Calculated properties

With hybrid DFT (HSE06), we obtain for the (111) surface of La3Si6N11 (space group P4bm) (top layer La, then 2 N, from the bulk band edges) an EA of -0.17 eV.

Calculations on the (010) surface of Mg3Te2Se (space group Cc) (top layer Mg, then MgTeSe, from the bulk band edges) with r²SCAN+rVV10 yield an EA of 3.10 eV.

Calculations on the (111) surface of Al2Fe (space group Fddd) (top layer Al, then Al and Fe, from the bulk band edges) with hybrid DFT (HSE06) yield an EA of 3.91 eV.

Calculations on the (001) surface of GaSr3P3 (space group Cmce) (top layer Sr, then 2 Sr, from the bulk band edges) with r²SCAN+rVV10 yield an EA of 2.44 eV.

With hybrid DFT (HSE06), we obtain for the (10-11) surface of HfSr4O6 (space group R-3c) (top layer Sr, then O, from the bulk band edges) an EA of -0.29 eV.

With DFT (r2SCAN), we obtain for the (11-1) surface of ordered BeGeAs0.5P1.5 (space group C2) (top layer As, then BeGe, from the bulk band edges) an EA of 4.30 eV.

Calculations on the (110) surface of ordered Ga0.25Al0.75N (space group Pmn21) (top layer GaN, then AlN, from the bulk band edges) with hybrid DFT (HSE06) yield an EA of 1.74 eV.

With DFT (r2SCAN), we obtain for the (011) surface of NaNb3O8 (space group Ibam) (ending in O over O, from the bulk band edges) an EA of 5.53 eV.

With r²SCAN+rVV10, we obtain for the (001) surface of Ba2SiTe2Se2 (space group P21/m) (top layer Ba, then Te, from the bulk band edges) an EA of 2.06 eV.

With hybrid DFT (HSE06), we obtain for the (11-1) surface of ZnCu2SiSe3S (space group Cm) (top layer Cu, then Se, from the bulk band edges) an EA of 4.27 eV.

With r²SCAN+rVV10, we obtain for the (10-4) surface of Sr2SiTe2S2 (space group P21/m) (top layer Sr0.5Te0.5 (out of Sr2SiTe2S2), then a half-occupied layer of Sr2SiTe2S2, Sr1.5SiTe1.5S2 (out of Sr2SiTe2S2) and Sr2SiTe2S2, from the bulk band edges) an EA of 2.11 eV.

With hybrid DFT (HSE06), we obtain for the (1-11) surface of Bi14MoO24 (space group P1) (ending in BiO over Bi2O2, from the bulk band edges) an EA of 2.03 eV.

Calculations on the (110) surface of Bi2Pt4Ti3Sb2 (space group I-42m) (top layer Pt, then Ti2Bi2, from the bulk band edges) with hybrid DFT (HSE06) yield an EA of 3.47 eV.

Calculations on the (001) surface of ordered Cd0.2Zn0.8Se (space group I-4m2) (top layer a half-occupied layer of Zn, then Se, Zn, Se, Zn, Se and Cd, from the bulk band edges) with hybrid DFT (HSE06) yield an EA of 3.85 eV.

Calculations on the (100) surface of Cd2ZnSe2S (space group Cmc21) (ending in CdSe over ZnS, from the bulk band edges) with hybrid DFT (HSE06) yield an EA of 4.33 eV.

With hybrid DFT (HSE06), we obtain for the (111) surface of LuLiCs2Cl6 (space group Fm-3m) (top layer a half-occupied layer of Li, then CsCl3, from the bulk band edges) an EA of 0.69 eV.

With DFT (r2SCAN), we obtain for the (110) surface of LiAsO3 (space group C2/c) (ending in O over Li, from the bulk band edges) an EA of 4.48 eV.

With hybrid DFT (HSE06), we obtain for the (116) surface of AgIn2SbTe2 (space group I-4m2) (ending in AgIn2SbTe2 over AgIn2SbTe2, from the bulk band edges) an EA of 4.64 eV.

Calculations on the (010) surface of Ag2O3 (space group Fdd2) (top layer O, then Ag, from the bulk band edges) with hybrid DFT (HSE06) yield an EA of 5.81 eV.

Calculations on the (101) surface of InAgTeSe (space group I212121) (top layer Ag, then Se, from the bulk band edges) with hybrid DFT (HSE06) yield an EA of 4.73 eV.

With DFT (r2SCAN), we obtain for the (010) surface of NaCaBe2B2O6F (space group Cc) (top layer Be2O (out of Be2B2O2), then F, O, O, B2O (out of Be2B2O2) and O, from the bulk band edges) an EA of 1.25 eV.

Calculations on the (001) surface of NbLa3O7 (space group C2221) (top layer La2O3, then O, from the bulk band edges) with hybrid DFT (HSE06) yield an EA of 0.28 eV.

With r²SCAN+U, we obtain for the (111) surface of K2NaFeO3 (space group Cmme) (ending in KNa over O, from the bulk band edges) an EA of 0.35 eV.

With hybrid DFT (HSE06), we obtain for the (310) surface of K3O3N (space group I4cm) (top layer O, then a half-occupied layer of N, O, K, K and K2O2, from the bulk band edges) an EA of 1.84 eV.